Calculated properties

Within r2SCAN+SOC + Boltzmann transport with a constant mean free path, Zr₅CuSb₃ (No. 193) (crystal structure from r2SCAN) (remark: not checked against measurements) is found to have an orbital contribution to the transverse MR ratio (3-axis avg., B·λ = 100 T·nm) of 3.1 %, an orbital contribution to the transverse MR ratio (3-axis avg., B·λ = 1000 T·nm) of 61 %, a longitudinal orbital MR (three-axis average, field × mean free path = 100 T nm) of 1.4 % and a longitudinal orbital MR (three-axis average, field × mean free path = 1000 T nm) of 22 %.

Within r2SCAN + transition-state theory with a kT/h prefactor, an As dangling-bond centre with one As, one Ga and one In neighbour near the interface of Al₂O₃ and As-terminated In₀.₅Ga₀.₅As(001) (1.3 Å into the In0.5Ga0.5As from interface 1, the upper As-terminated (001) face of In0.5Ga0.5As against Al2O3, total charge +1, reaction: As-H + H on an anion → bare As + H2) (remark: one path at one site in one model; a lower spin state wasn't relaxed; not checked against measurements) is found to have a log10(k_rev/s⁻¹) with zero-point energy correction at 125 °C of -2.3 and a log10(k_rev/s⁻¹) with zero-point energy correction at 400 °C of 4.1.

A free-standing [110] NW (diameter 0.47 nm) of NiAl (nickel monoaluminide) (No. 221) (6 atoms/cell, cell formula Al₃Ni₃) was studied in r2SCAN (remark: not checked against measurements; magnetic here, unlike the bulk, perhaps spuriously), where its formation energy per atom relative to the parent bulk crystal at 0 K equals 1.604 eV/atom and its excess energy per unit nominal surface area at 0 K equals 2.58 J m-2.

Within r2SCAN+rVV10, one Ir atom on free-standing monolayer 1T-PtS2 with two S vacancies, one in each face and as close as they can be (where it lands) is found to have a QTAIM charge of Ir of 0.12 e, a Hirshfeld magnetic moment of Ir of 0.85 μB, a net spin magnetization of 1 μB and a shortest iridium–platinum distance of 2.48 angstrom.

The reaction Si2H6(g) → Si2H5* + H* (dissociative adsorption) at the two atoms of one dimer (bare Si and bare Si) on clean Si(001)-2×1 with one As atom at the nearest top-layer site of the same type, not bonded to the site (surface cell area 2.36 nm²) was studied in transition-state theory on RPBE//r2SCAN+rVV10 (remark: r2SCAN+rVV10 missed its lab check on barriers), where its log10(rate/s⁻¹) per free site from the gas at 1 Torr, 400 °C equals -1.7, its log10(rate/s⁻¹) per free site from the gas at 1 Torr, 600 °C equals -1.0, its log10(rate/s⁻¹) per free site from the gas at 1 Torr, 800 °C equals -0.5 and its log10(rate/s⁻¹) per free site from the gas at 1 Torr, 1000 °C equals -0.2.

Within optB88-vdW//r2SCAN+rVV10, the reaction Si-H* + PH2(tBu) → Si-PH2* + isobutane (PH2(tBu) = (tert-butyl)phosphine) on Si(110), with one H on each top Si atom (1.25 nm² cell) (remark: r2SCAN+rVV10 missed its lab check on barriers; from a constrained structure, not a true saddle) is found to have an ETS − EIS, with the adsorbed state as initial state (IS) of 3.42 eV and a saddle-point energy relative to the isolated reactants of 3.00 eV.

As_{N} in ordered Sc₀.₁₂₅Al₀.₈₇₅N (No. 8) (ordered alloy, Wyckoff position 2a, coordinated by 4 Al at an average distance of 1.94 Å) was studied in r2SCAN, where its Bader charge of the As atom in charge state +6 equals 1.30 e, its Bader charge of the As atom in charge state +2 equals -1.30 e and its Bader charge of the As atom in charge state 0 equals -2.28 e.

Hᵢ in trigonal tellurium (using elemental reference phases for the atomic chemical potentials) was studied in rev-vdW-DF2 with HSE06 band edges (remark: an unsure finite-size correction; not checked against measurements), where its defect formation enthalpy with the Fermi energy at midgap equals 0.85 eV and its equilibrium charge state for a mid-gap Fermi level equals 1 e.

Within PBEsol with a finer k-mesh on r2SCAN+rVV10 geometries, a short-circuited Pt(111)/wurtzite Al₀.₆₇Sc₀.₃₃N(0001)/Pt(111) capacitor (8 cation planes thick, ordered alloy with zigzag chains of the rarer cation, fcc Pt strained to fit the film, abrupt single-domain model, with 1/3 N removed for each outermost cation at its top interface, at the bottom electrode) (remark: the same calculation in r2SCAN+rVV10 missed its lab check; a band edge may be pinned at the Fermi level; includes any change in the interface's bonding) is found to have a ferroelectric modulation of the electron barrier height (polarisation away from minus towards the electrode) of -0.53 eV.

a single Rh adatom on the Mo(110) surface (not reacted with the substrate) was studied in r2SCAN+rVV10 (remark: this method missed its lab check), where its adatom adsorption energy vs. free atom, sign chosen so that positive means bound equals 5.99 eV.

The B_{Ga}-Hᵢ complex in GaN (gallium mononitride) (charge +1, Cs symmetry, local vibrational mode: the 3rd highest of 13) was studied in RPBE at r2SCAN's lattice, where its ν_harm equals 952 cm-1.

The W_Cu-C_i pair in Cu (copper) (No. 225) (supercell of 108 sites, pair distance 4.09 Å, 1 shared host neighbour, C with 6 neighbouring Cu) was studied in r2SCAN, where its closest C-Cu contact equals 1.88 angstrom.

Within ωB97M-V//ωB97X-D3(BJ), the gas-phase dissociative ionization e⁻ + GaH(NH2)2 → GaH(NH2) + NH2⁺ + 2 e⁻ (remark: not checked against measurements) is found to have a thermochemical threshold Eth(0 K) of 14.98 eV.

Within harmonic transition-state theory on RPBE//rev-vdW-DF2, the reaction Mo(N(CH3)2)4(NH2)* → Mo(N(CH3)2)4(NH)* + H* on Mo/N-terminated β-Mo2N(001) is found to have a 200 °C forward rate constant, log10(k/s⁻¹) of 1.1, a 300 °C forward rate constant, log10(k/s⁻¹) of 3.2, a 400 °C forward rate constant, log10(k/s⁻¹) of 4.6 and a lg(k_rev/s⁻¹) at 300 °C, site-normalised, unit coverages of -1.5.

Within r2SCAN+rVV10, a pseudomorphic Rh film on the bare W-terminated WC(0001) surface (1 ML film) is found to have a surface work function of 3.71 eV, a minimum first-layer–substrate W distance of 2.60 angstrom, an atoms-in-molecules (AIM) charge per atom of the first layer of -0.47 e, an unsigned Hirshfeld spin moment per atom in the outermost layer of 0.00 μB and an Ed − EF of the surface layer of -1.96 eV.

cyclo[C(CH(CH₃)₂)CHCH₂C(CH₃)CHCH]* on Ru(101̄1) was studied in rev-vdW-DF2 (remark: this method missed its lab check), where its E_f (vs. CH₄(g), H₂(g)) equals 5.74 eV.

the H₃PO₄-promoted hydrolytic cleavage of the Si(OH)₂-NH bond (Si–N) in cyclic Si(OH)₂NH(SiH₂NH)₂ (a cluster model for silicon nitride) in water (3 additional explicit water molecules, 1 M etchant, associative mechanism) was studied in PBE0-D3(BJ)/SMD//B3LYP-D4 (remark: this method missed its lab check), where its ΔG of the reactant complex vs. separated reactants (25 °C) equals 5.1 kJ mol⁻¹, its Gibbs free energy change at 25 °C from the separated reactants to transition state 1 (Si-O bond-forming step) equals 41.7 kJ mol⁻¹, its Gibbs free energy of the first intermediate (adduct) relative to the separated reactants at 25 °C equals 20.2 kJ mol⁻¹, its relative free energy at 25 °C of the adduct formed as the second intermediate, with the sum of the isolated reactants set to zero equals 18.2 kJ mol⁻¹, its Gibbs energy ΔG of transition state 3 (hydrogen transfer step) with respect to infinitely separated reactants at 25 °C equals 24.4 kJ mol⁻¹ and its ΔG(separated reactants → adduct IM3) at 25 °C equals 20.4 kJ mol⁻¹.

Within harmonic transition-state theory on RPBE//rev-vdW-DF2, the reaction CCHCHC(CH)CHC* + O* → CCHCHC(C)CHC* + OH* on the Rh(111) surface is found to have a 200 °C forward rate constant per site at unit coverages, log10(k/s⁻¹) of 1.5, a 300 °C forward rate constant per site at unit coverages, log10(k/s⁻¹) of 3.6, a 400 °C forward rate constant per site at unit coverages, log10(k/s⁻¹) of 5.2 and a lg(k_rev/s⁻¹) at 300 °C, site-normalised, unit coverages of 2.8.

gaseous Ni(dmae)2 (dmae: 2-dimethylaminoethoxo) was studied in ωB97M(2)//PBE0-D3(BJ) (remark: a ground state's spin is unsure), where its S–T gap (positive when the singlet is lower) equals 66.8 kJ mol⁻¹.

Within transition-state theory on r2SCAN+rVV10, the reaction Si-O + NH3 → Si-NH2 + H-O of one molecule with one Si-O bond in amorphous SiOCN with 11 at.% H (Si₄₀O₄₀N₁₈C₁₀H₁₄ model) (one representative bond, r = 1.63 Å, attacked atom Si (neighbors O ×1, N ×2, C ×1), leaving atom O (neighbors Si ×2, bond angle 114°)) (remark: not checked against measurements; the glass is a bond-switching model; no tunnelling or back reaction) is found to have a pre-exponential factor including the ZPE term at 900 °C (log10 of the value in s⁻¹) of 11.9.

Within r2SCAN with semicore states, an O atom (bonded to 2 In and 2 Zn at 1.98 to 2.47 Å) in amorphous indium gallium zinc oxide with an atomic ratio of In:Ga:Zn = 5:1:6 (pristine, quenched model 1) (remark: such values missed their lab check; a learned potential made the glass; the sign means little, as η is near 1) is found to have a C_Q (e²qQ/h) of ¹⁷O of -2.34 MHz.

the gas-phase ion-pair formation e⁻ + B(PH3) → B⁻ + PH3⁺ + e⁻ was studied in B2GP-PLYP-D3(BJ)//ωB97X-D3(BJ) (remark: not checked against measurements; a ground state's spin is unsure), where its thermochemical threshold Eth(0 K) equals 9.86 eV.

Within HSE06 + Boltzmann transport with a constant mean free path, Ir6Sn5B2 (P-62m) (r2SCAN structure) (remark: the same calculation in r2SCAN missed its lab check) is found to have an ordinary RH (B ∥ a, B → 0, 295 K) of 2.71 ×10⁻¹⁰ m³/C, a 295 K low-field ordinary Hall coefficient (B along c, electrons negative, holes positive) of 0.431 ×10⁻¹⁰ m³/C and a directionally averaged low-field Hall coefficient R0 at T = 295 K of 1.95 ×10⁻¹⁰ m³/C.

the aqueous cleavage of the Si-O bond of Si(OSiH3)3-OSiH3 (a cluster model of SiO2) by water (helped by H3PO4) (3 further explicit waters, etchant at 1 mol/L, an alternative to the lowest path found, associative path) was studied in PBE0-D3(BJ)/SMD//B3LYP-D4 (remark: this method missed its lab check), where its effective activation Gibbs energy at 25 °C (maximum rise above the lowest preceding minimum, reactants included) equals 92.5 kJ mol⁻¹.